DFT results

transition-state theory on rev-vdW-DF2//r2SCAN+rVV10 (no better than guessing on published processes) predicts that the initial uptake of RuO4 after the inhibitor iodoethane (100 Pa; a full layer wherever it stays) on pair of bare Ru(0001) and, as its reference, amorphous SiO<sub>2</sub> with 4.1 OH/nm² (precursor at 10 Pa) (remark: this method missed its lab check on sticking probabilities; first steps on ideal surfaces, not a film's selectivity; one patch of a glass that a learned potential made; the limits are for a further step that takes 1 s or no time; the slab has a lower form; this approach missed its lab check on selectivity; uptake on Ru(0001) may be too high) has a lower limit of log10 r<sub>uptake</sub>(Ru(0001)) − log10 r<sub>uptake</sub>(SiO<sub>2</sub>) at 150 °C of 12.2, a lower limit of log10 r<sub>uptake</sub>(Ru(0001)) − log10 r<sub>uptake</sub>(SiO<sub>2</sub>) at 250 °C of 10.7, a lower limit of log10 r<sub>uptake</sub>(Ru(0001)) − log10 r<sub>uptake</sub>(SiO<sub>2</sub>) at 350 °C of 9.6, an upper limit of log10(R_Ru(0001)/R_SiO<sub>2</sub>) for uptake at 150 °C of 24.7, an upper limit of log10(R_Ru(0001)/R_SiO<sub>2</sub>) for uptake at 250 °C of 23.1 and an upper limit of log10(R_Ru(0001)/R_SiO<sub>2</sub>) for uptake at 350 °C of 21.9.